DFT results

Formula	Space group	Case	Theory	Remark	Result
surface reaction Al(N(CH₃)₂)2(Me-amd)(ads) → Al(N(CH₃)₂)(Me-amd)(ads) + N(CH₃)₂(ads) on Al/Ni-terminated NiAl(110)	-	Me-amd: N,N'-dimethylacetamidinate	harmonic transition-state theory on rev-vdW-DF2	this method missed its lab check on barriers	log10 of the forward rate constant in s⁻¹ at 200 °C 11.8; log10 of the forward rate constant in s⁻¹ at 300 °C 12.3; log10 of the forward rate constant in s⁻¹ at 400 °C 12.7; base-10 logarithm of the per-site reverse rate constant in s⁻¹ at 300 °C and unit coverages 8.1; log₁₀ of the surface reaction probability per collision from the gas phase at 300 °C 0.0
reaction PtOBr(g) + e⁻ → PtBr⁺(g) + O⁻(g) + e⁻	-	-	B2GP-PLYP-D3(BJ)//ωB97X-D3(BJ)	not checked against measurements; a ground state's spin is unsure	thermodynamic energy threshold E_thr at 0 K 11.76 eV
an adlayer of N(CH3)3 on Cu(111)	-	0.9 nm² cell	RPBE//rev-vdW-DF2	-	mean energy of adsorption per adsorbed species at 1.1 nm⁻² (more negative = stronger binding, zero = unbound) 0.18 eV; mean energy of adsorption per adsorbed species at 2.2 nm⁻² (more negative = stronger binding, zero = unbound) 0.34 eV
bare Pt(111) versus amorphous SiO2 with 4.1 OH per nm²	-	initial uptake of MoCl5 after the inhibitor bis(dimethylamino)dimethylsilane (100 Pa; a full layer wherever it stays), precursor at 10 Pa	transition-state theory on r2SCAN+rVV10 (no better than guessing on published processes)	this method missed its lab check on sticking probabilities; first steps on ideal surfaces, not a film's selectivity; one patch of a glass that a learned potential made; the slab has a lower form; this approach missed its lab check on selectivity; uptake on Pt(111) may be too high	log10 of the ratio of the uptake rate on Pt(111) to that on SiO₂ at 250 °C 6.8
CaPt₂Ge₂	P4/nmm	relaxed using the r2SCAN functional	LAK	-	Fermi velocity averaged over the Fermi surface 6.76 ×10⁵ m/s
CH₃C(CH₃)N adsorbate on Ni(111)	-	-	rev-vdW-DF2	-	net atoms-in-molecules (AIM) charge of the adsorbate -0.45 e; change in work function due to adsorption of one adsorbate per 0.85 nm² -1.02 eV; harmonic ν_max of the adsorbate 3009 1/cm
amorphous SiO2 with 4.1 F per nm²	-	etch step (*O)2SiF2 + HF(g) + NH3(g) → (*O)SiF3 + *OH + NH3(g) (HF breaking the Si-O back bond, with NH3 as the proton's relay), at the Si that starts bonded to F at 1.56, F at 1.58, O at 1.60 and O at 1.61 Å, whose 1.61 Å bond breaks, 1.45 nm² cell	r2SCAN+rVV10	one patch of a glass that a learned potential made; one site of one small amorphous model; the saddle covers only a later part of the step; the surface is metastable, as it has a lower form	Si-F distance at the transition state (a bond that the reaction forms) 1.59 Å; N-H distance at the transition state (a bond that the reaction forms) 1.02 Å; O-H distance at the transition state (a bond that the reaction forms) 1.18 Å; scissile F–H bond length in the transition structure 3.52 angstrom; scissile N–H bond length in the transition structure 1.31 angstrom; scissile Si–O bond length in the transition structure 2.27 angstrom
Br loss from SOBr₂⁺ to give SOBr⁺ in the gas phase	-	-	ωB97M-V//ωB97X-D3(BJ)	not checked against measurements	dissociation energy at 0 K 0.65 eV
nitrogen incorporated in place of oxygen in an amorphous oxide of In, Ga and Zn in the atomic ratio 2:2:1	-	E_F at the CBM, chemical potentials referenced to ½N₂ and ½O₂	r2SCAN	a learned potential made the glass; not checked against measurements, and a related check on crystals missed; a single hole may be bound too weakly	std. dev. of formation energy over sites, q = 0 0.18 eV
HfO₂ in the polar orthorhombic Pca2_1 structure doped with Si at 3.12% of cation sites and containing uncompensated O vacancies at 3.12% of O sites	-	stress-free, one Hf₃₁SiO₆₂ SQS, monodomain, 1 = long axis, 3 = polarization direction with fluorite as the nonpolar reference	PBEsol	not checked against measurements	d33 -3.1 pm/V; d31 -2.2 pm/V; d32 -1.3 pm/V; d15 -2.2 pm/V; d24 8.8 pm/V; d33,f piezo coefficient of a clamped thin film (c-axis direction) -4.29 pm/V
wurtzite AlN co-doped with Mg (16.7% of cation sites) and Zr (16.7% of cation sites)	-	film orientation (0001), +3% biaxial strain, Al₃₂Mg₈Zr₈N₄₈ simulation cell, one quasi-random structure	r2SCAN+rVV10	-	effective CN of N 3.8; mean bond length of nitrogen atoms 1.967 angstrom
SiH3(NMe2) adsorbed on bare W(110)	-	coverage 0.88 per nm², intact	r2SCAN+rVV10	-	E_def(surface) 0.21 eV; ΔE_def of the adsorbate 2.23 eV; adsorbate-surface interaction energy relative to the deformed fragments -6.18 eV; non-local van der Waals contribution to the adsorption energy -0.59 eV
Ta	Im-3m	free-standing (100) slab, 1.16 nm thick,, 7-atomic-layer-thick film	PBEsol + non-self-consistent spin-orbit coupling on rescaled r2SCAN geometries	-	DOS at E_F 1.12 states/(eV atom)
supported Al_4 cluster on bare m-HfO₂(-111)	-	most favorable adsorption geometry found, cluster unreacted with the surface	r2SCAN+rVV10	this method missed its lab check	E_form per atom (vs. bulk metal) 0.87 eV; binding energy per atom relative to free atoms (positive = bound) 2.87 eV; E_2 + E_2 − E_N (adsorbed clusters, N the total number of atoms) 1.35 eV
m-ZrO₂	-	vacancy–N complex (V_O–N_O), O site (3 × Zr, 2.05–2.16 Å) + O site (4 × Zr, 2.15–2.27 Å), q = +1	r2SCAN	such values missed their lab check, which had only other elements	zirconium 3d initial-state core-level shift (CLS) in binding energy with respect to the pristine crystal, for the one atom with the lower value among 2 inequivalent types 1.9 Å from the center of the defect -0.19 eV; initial-state chemical shift of the zirconium 3d binding energy, referenced to the perfect lattice, for the atom with the higher value of 2 distinct kinds lying 1.9 Å from the centre of the defect -0.09 eV; initial-state Zr 3d BE shift vs. pristine bulk (one atom, 2.7 Å from defect center) 0.10 eV; initial-state Zr 3d BE shift vs. pristine bulk (one atom, 3.2 Å from defect center) 0.23 eV; initial-state Zr 3d BE shift vs. pristine bulk (one atom, 3.3 Å from defect center) 0.33 eV; initial-state Zr 3d BE shift vs. pristine bulk (one atom, 5.1 Å from defect center) 0.39 eV
gaseous FeBr2(CO)4⁺	-	cation of: dibromotetracarbonyliron	ωB97M-V//ωB97X-D3(BJ)	-	spin multiplicity of the ground state 2
clean Ge(001)-(2×1)	-	neutral Sb atom on Ge's site, surface cell area 1.28 nm²	RPBE//r2SCAN+rVV10	r2SCAN+rVV10 missed its lab check	segregation energy to the first (top) atomic layer from the 9th (negative = energetically favored) -1.01 eV; E_seg, 9th → 2nd layer (negative if favorable) -0.52 eV; E(layer 3, between dimer rows) − E(layer 9) -0.33 eV; ΔE_seg (L9 → L3, sub-dimer-row site), <0 favourable -0.34 eV; ΔE_seg (L9 → L4, trough site between dimer rows), <0 favourable -0.29 eV; segregation energy to the 4th atomic layer from the 9th, under a dimer row (negative = energetically favored) -0.27 eV
clean β2(2×4)-reconstructed GaAs(001)	-	reaction 2 As (top layer) → As2(g) + a dimer vacancy (desorption of a group V dimer) at the two atoms of one dimer (bare As and bare As), first-layer dimer, supercell area 2.55 nm²	rev-vdW-DF2//r2SCAN+rVV10	not checked against measurements; for the first to leave a perfect terrace	reaction energy including product desorption 3.03 eV
gas-phase dissociative ionization e⁻ + TiMeF2 → TiMeF⁺ + F + 2 e⁻	-	-	ωB97M-V//ωB97X-D3(BJ)	not checked against measurements	thermodynamic energy threshold E_thr at 0 K 13.59 eV
ZrRhSn	P-62m	relaxed using the r2SCAN functional	PBEsol	-	Fermi velocity averaged over the Fermi surface 4.62 ×10⁵ m/s
bare platinum(111)	-	reaction [C5H6O2]H* + Hf(NMe2)4 → [C5H6O2]Hf(NMe2)3* + HNMe2 (Hf(NMe2)4 = tetrakis(dimethylamido)hafnium) at a full inhibitor layer of acetylacetone (enol) (bound by Hacac → C5H7O2* + ½ H2; 2.4 per nm²), supercell area 1.67 nm², p_gas = 10 Pa	transition-state theory on optB88-vdW//r2SCAN+rVV10	not checked against measurements; with estimated vibrations	k_B T² d ln k/dT for the reaction from the adsorbed state at 250 °C 0.14 eV; log10 of the first-order rate constant for reaction of the adsorbed species, in s⁻¹, at 250 °C 11.7; log10 of the reverse rate constant in s⁻¹ at 250 °C -1.6; Arrhenius activation energy of the gaseous product's desorption step, 250 °C 0.78 eV; log10 k in s⁻¹ for the product desorption step at 250 °C 10.0; log10 of the probability of reaction per gas-surface collision at 250 °C -1.2
gaseous Mo(allyl)3	-	name: tris(allyl)molybdenum	PBE0-D3(BJ)//ωB97X-D3(BJ)	not checked against measurements	vertical ionization potential 6.86 eV; EA_v 0.98 eV; EA (adiabatic) 1.29 eV; VDE of the anion 1.75 eV
an O vacancy near the interface of amorphous HfO2 on amorphous InGa3Zn2O8	-	0.7 Å into the amorphous InGa3Zn2O8 from interface 1, at a site bonded to 1 Ga + 1 Hf + 1 Zn, Fermi level at the VBM of amorphous InGa3Zn2O8, against O2 molecules	HSE06	one site in one model; includes a wider rearrangement of the stack; not converged with the cell's size; not checked against measurements	formation energy of the +1 charge state 0.90 eV
hydrogen interstitial defect in amorphous In-Ga-Zn oxide of metal composition In:Ga:Zn = 4:2:3	-	independent structural model 2 with 168 atoms	HISS	a learned potential made the glass; the activation energy is too high, to judge by measurements; the highest saddle's energy is only estimated	percolation barrier for migration, referenced to the deepest site, charge +1 1.55 eV
CCHCHCHC adsorbed on Mo(110) precovered with 10.7 O per nm²	-	1.12 nm² cell	rev-vdW-DF2	the layer rearranges into a higher form than its reference, and a lower one may exist; the layer has a lower arrangement that the search missed	net atoms-in-molecules (AIM) charge of the adsorbate -1.77 e; adsorption-induced work function change -0.48 eV; harmonic ν_max of the adsorbate 3087 1/cm
wurtzite AlN	P6₃mc	nitrogen–aluminum divacancy (V_N–V_Al), charge +1, spin 1/2, about C1 symmetry, nucleus: Al with 4 N at 1.86 to 1.89 Å, 1.86 Å from the atom with the most spin	DD-PBE0 on HSE06 geometries	-	²⁷Al C_Q -3.02 MHz; Voronoi spin population of the atom 0.002 electrons
interstitially dissolved O in the subsurface region of IrAl(110) terminated by Al and Ir	-	weakest-bound O at 5.9 atoms/nm² (3/cell), most stable subsurface site at depth ≤ 2.15 Å, others still adsorbed	rev-vdW-DF2	metastable, as a structure with another adatom moved lies lower	lowest of the three O normal-mode frequencies in a rigid host 305 1/cm; intermediate frequency among the three frozen-host vibrational modes of the oxygen atom 404 1/cm; O vibrational frequency (highest of three modes, frozen lattice) 577 1/cm
elementary step NH₃* + Cl* ⟶ NH₂* + HCl* on Cl-precovered Rh(111) at 4.0 Cl per nm²	-	1.01 nm² surface supercell	harmonic transition-state theory on rev-vdW-DF2	this method missed its lab check on clean surfaces' barriers; an adsorbed state may be short-lived; only an estimate, as no saddle converged	base-10 logarithm of the per-site reverse rate constant in s⁻¹ at 300 °C and unit coverages 10.6
orthorhombic Hf0.5Zr0.5O2 between TiN(111) electrodes with 5.6 more O per nm²	-	O atom (bonded to 2 Hf at 2.10 to 2.20 Å and 2 Ti at 2.23 to 2.41 Å; 2.3 Å from the defect's centre; 1.5 Å into the orthorhombic Hf0.5Zr0.5O2 from the electrode's outer plane that the polarization points towards) at a Ti vacancy (in the electrode's outer plane that the polarization points towards) in a stack	LAK ΔSCF on r2SCAN geometries	atoms' shifts narrowly missed their lab check; one small model of the interface; the oxide has a head-to-head domain wall; the oxide's binding energies are probably too high	O 1s CEBE (zero at E_F, scale calibrated to one measured line) 531.36 eV
aqueous [Ru(C6H5O2)(H2O)4]²⁺	-	octahedral, doublet, ligand bound by 1 phenolic O and 1 phenolic OH, protonated at coordinated phenolic O; ligand, in any protonation state: catecholate	B3LYP-D4/C-PCM with no outer waters	-	bond length from Ru to the ligand's phenolic O 1.931 Å; bond length from Ru to the ligand's phenolic OH 2.095 Å; shortest Ru–OH2 bond length 2.061 angstrom; longest Ru–O(H2O) bond 2.106 angstrom
clean TiN(100) surface	-	reaction PhNMe2 → C8H10N* + H* (by C-H scission, on the surface's metal atoms; PhNMe2 = N,N-dimethylaniline), supercell area 1.16 nm², p_gas = 10 Pa	transition-state theory on rev-vdW-DF2//r2SCAN+rVV10	this method missed its lab check on sticking probabilities	k_B T² d ln k/dT for the reaction from the adsorbed state at 250 °C 1.54 eV; log10 of the first-order rate constant for reaction of the adsorbed species, in s⁻¹, at 250 °C -2.3; log10 of the reverse rate constant in s⁻¹ at 250 °C 7.3; log10 of the probability of reaction per gas-surface collision at 250 °C -10.2
gaseous Ni(SiH2Cl)Cl	-	-	ωB97X-D3(BJ)	a species has a lower, rearranged form	electric dipole moment 3.52 D